Computed values

* diuranium pentoxide (space group C2/c, monoclinic): r²SCAN volume expansion upon Li insertion 1.6 %, average Li intercalation voltage 1.74 V, average binding energy per Li atom in the voids 1.74 eV, lithium uptake in atoms per formula unit 0.5, E_hull of the Li-filled phase (that phase excluded from the hull) 40 meV per atom